Calculated properties

Formula; Space group; System; Method; Remark; Result
Pt-Cu-Al compound PtCuAl2; Cm; -; PBEsol; -; "density 9.349 g/cm³; mean distance to the nearest neighbour 2.553 Å; lattice constant a 8.671 Å; lattice constant b 3.322 Å; lattice constant c 4.082 Å; β of the conventional cell 109.2 °"
B2 CoGa; -; -; PBEsol+SOC; -; density of states within about 0.4 eV of the Fermi level 0.616 states/eV per atom
Cu3S2; R32; on the lattice of Pd3S2; HSE06; -; theoretical band gap 0.00 eV
Nb2FePtSn2; I-42d; -1.5% biaxial strain in the (100) plane; PBEsol; -; lowest optical phonon at the zone centre (negative if imaginary) 98.77 cm⁻¹
Ca-La-Au-Cu compound CaLaAuCu; P3m1; on the lattice of CaLaIrCu; LDA; -; "density of states within about 0.2 eV of the Fermi level 0.906 states/eV per atom; mean Fermi velocity 2.601 10⁵ m/s"
scandium copper silicide Sc3Cu4Si2; P-62m; -; PET-MAD-S 1.6 (machine-learned potential); -; volume 15.3 Å³ per atom
KCdI2Br; P4/mmm; -; r2SCAN; -; volume 38.7 Å³ per atom
potassium sodium copper oxide KNa2CuO2; I4/mmm; -; r2SCAN; -; formation energy -1.26 eV per atom
yttrium scandium indium nitride YScIn2N4; C2/m; -; r2SCAN+D3(BJ)-ATM; -; formation energy -1.04 eV per atom
Mg2IrCuN2; Pmmm; -; HSE06; -; lowest optical phonon at the zone centre (negative if imaginary) -90.97 cm⁻¹
neodymium gold zinc silicide Nd2AuZnSi2; P-6m2; at 4 GPa; LDA (VWN); -; net magnetic moment 1.18 μB per atom
Ti4CuZn; P4/mmm; -; HSE06; doubtful: it includes the strain energy of another functional's geometry; formation energy -0.13 eV per atom
lanthanum scandium indium oxide LaScIn2O6; R-3; +1.6% uniaxial strain along [11-20], other dimensions held; r2SCAN; -; "mean distance to the nearest neighbour 2.160 Å; shortest distance from In to its first shell of neighbours 2.121 Å; longest distance from In to its first shell of neighbours 2.319 Å"
RhPt3; I4/mmm; -; PBEsol; -; "density of states within about 0.2 eV of the Fermi level 1.841 states/eV per atom; mean Fermi velocity 3.604 10⁵ m/s; Drude plasma energy (mean over directions) 7.867 eV; Drude plasma energy (in the basal plane) 8.129 eV; Drude plasma energy (along c) 7.314 eV; resistivity times mean free path, ρλ (mean over directions) 3.611 10⁻¹⁶ Ω m²"
Ba3GeS2O3; R3m; -; PBEsol; -; formation energy -2.11 eV per atom
cobalt gallium germanide Co2GaGe; Fm-3m; +3% biaxial strain in the (001) plane; HSEsol; -; "density of states within about 0.2 eV of the Fermi level 0.255 states/eV per atom; spin polarisation near the Fermi level -11.64 %; largest spin moment on one atom 1.070 μB; energy relative to the unstrained cell 17.57 meV/atom; mean in-plane stress, positive in tension 8.273 GPa"
Ti-Cu compound TiCu2; P4/nmm; -; PET-MAD-S 1.6 (machine-learned potential); -; lowest optical phonon at the zone centre (negative if imaginary) 124.4 cm⁻¹
zirconium palladium silicide ZrPdSi; P-6m2; -; PBEsol; -; "elastic constant C33 183.6 GPa; elastic constant C44 86.11 GPa; highest zone-centre vibration of the computed cell 351.8 cm⁻¹; Drude plasma energy (mean over directions) 4.332 eV; Drude plasma energy (in the basal plane) 3.527 eV; Drude plasma energy (along c) 5.606 eV"
GaAlBAs3; Imm2; -; rSCAN; doubtful: it includes the strain energy of another functional's geometry; formation energy -0.22 eV per atom
MoN; P63/mmc; -; TPSS; -; density of states within about 0.2 eV of the Fermi level 0.383 states/eV per atom
ordered LaBr2I0.5Cl0.5; Amm2; -; HSE06; -; theoretical smallest direct gap 3.453 eV
TiNiB; Cmcm; -; r2SCAN; -; "density 6.252 g/cm³; mean distance to the nearest neighbour 2.094 Å; lattice constant a 3.157 Å; lattice constant b 13.12 Å; lattice constant c 3.011 Å; mean distance from the Ti site to its 11 nearest neighbours 2.448 Å"
BaTa2O6; C2/m; -; TASK; -; mean electron effective mass 1.11 electron masses
SbPTeSe2; Cm; -; r2SCAN+D3(BJ); -; mean distance from the P site to its first shell of neighbours 2.361 Å
ordered In0.75Al0.25As0.5Sb0.5; P3m1; -; PET-OMat-S (machine-learned potential); -; formation energy -0.16 eV per atom
RuCo2Ga; Fm-3m; on the lattice of FeCo2Ga; PBEsol; -; "density of states within about 0.2 eV of the Fermi level 0.901 states/eV per atom; mean Fermi velocity 2.575 10⁵ m/s; spin polarisation near the Fermi level -31.27 %; largest spin moment on one atom 1.388 μB"
lanthanum nickel copper carbide La2NiCuC; P4/mmm; -; PET-OMat-S (machine-learned potential); -; volume 20.6 Å³ per atom
NbOIBr2; C2; -; HSE06+D3(BJ); -; theoretical band gap 2.07 eV
Cs2TiBr5I; I4mm; -0.5% biaxial strain in the (110) plane; PBEsol; without LO-TO splitting; highest zone-center phonon frequency 253 cm⁻¹
Au-In-Sn compound Au2In3Sn; P-4m2; -; PBEsol; -; formation energy -0.24 eV per atom
zirconium niobium oxide Zr3NbO8; P-43m; -; MACE-MPA-0 (machine-learned potential); without LO-TO splitting; highest zone-center phonon frequency 682 cm⁻¹
B1 BaO; -; +0.5% biaxial strain in the (110) plane; rigid-ion Morse (force field); -; "energy relative to the unstrained cell 0.327 meV/atom; mean in-plane stress, positive in tension 0.500 GPa"